DFT results

Q: What does rev-vdW-DF2 give for CH₃O/Ir(111) (1.03 nm² cell) (remark: a forced packing, past saturation)?
A: The work function of the adsorbate-covered surface at 11.6 per nm² is 4.07 eV and the average Bader charge per adsorbate at a coverage of 11.6 nm⁻² is -0.39 e.

Q: What does HSE06 on r2SCAN geometries give for a Zn atom (bonded to 4 O at 1.97 to 2.03 Å) in amorphous phase of In-Ga-Zn-O with 1:3:6 cation stoichiometry (defect-free, quenched sample 3) (remark: such values missed their lab check; a learned potential made the glass)?
A: The ⁶⁷Zn quadrupole coupling C_Q (eQV_zz/h) is 17.0 MHz.

Q: What does optB88-vdW//rev-vdW-DF2 give for MoCl₅ + 5/2 Al(CH₃)₃ → Mo + 5/2 Al(CH₃)₂Cl + 5/2 CH₃Cl (solid Mo, all other species gaseous) (remark: this method missed its lab check, putting depositions too far uphill)?
A: The reaction energy without zero-point or thermal corrections is -1.65 eV, the Gibbs reaction energy at 200 °C, all gases at 1 bar each is -2.41 eV, the Gibbs reaction energy at 300 °C, all gases at 1 bar each is -2.58 eV and the Gibbs reaction energy at 400 °C, all gases at 1 bar each is -2.73 eV.

Task: estimate the B2GP-PLYP-D3(BJ)//ωB97X-D3(BJ) result for the gas-phase electron-impact dissociative ionization e + IrF₃(OH) → IrF₃⁺ + OH + 2e (remark: not checked against measurements; includes a large, rough spin-orbit shift; a ground state's spin is unsure).
Answer: thermodynamic threshold energy at 0 K 13.99 eV

Task: estimate the harmonic transition-state theory on r2SCAN+rVV10//rev-vdW-DF2 result for Cl transfer from adsorbed Al(acac)Cl to the Al/Ni-terminated NiAl(110) surface to leave adsorbed Al(acac) (acac: acetylacetonate) (remark: the same calculation in rev-vdW-DF2 missed its lab check on barriers).
Answer: decadic logarithm of the forward rate coefficient in s⁻¹ at 200 °C 6.8, decadic logarithm of the forward rate coefficient in s⁻¹ at 300 °C 7.9, decadic logarithm of the forward rate coefficient in s⁻¹ at 400 °C 8.6 and base-10 logarithm of the per-site reverse rate constant in s⁻¹ at 300 °C and unit coverages 12.5

Task: estimate the r2SCAN+rVV10//rev-vdW-DF2 result for the surface reaction WCl₄_ads → WCl₃_ads + Cl_ads on single-crystal W(110) (remark: this method puts whole depositions too far uphill).
Answer: reaction energy with each species adsorbed separately -0.58 eV

Q: What does DFT-HSE06 give for B on Si's site next to interstitial C in diamond cubic Si [Fd-3m] (charge 0, spin 1/2, about C2v symmetry)?
A: The total spin-up minus spin-down population of the B atoms is 0.00 electrons, the total spin-up minus spin-down population of the C atoms is 0.56 electrons and the total spin-up minus spin-down population of the Si atoms is 0.44 electrons.

Task: estimate the PBE0-D3(BJ)//ωB97X-D3(BJ) result for the gas-phase dissociative electron attachment e⁻ + Ge(OH)(acac) → Ge(acac) + OH⁻ (acac: acetylacetonato) (remark: not checked against measurements).
Answer: thermodynamic threshold energy at 0 K 2.68 eV